DFT results

- (0001)-oriented wurtzite Al₀.₆₇Sc₀.₃₃N between shorted (110)-oriented molybdenum electrodes, 8 cation planes thick, ordered alloy with zigzag chains of the rarer cation, bcc Mo strained to fit the film, abrupt single-domain model, with 1/3 N removed for each outermost cation at its top interface, polarized toward the top interface: r²SCAN+rVV10 (remark: not checked against measurements) polarisation along the film normal at mid-thickness as a proportion of its bulk value 101 %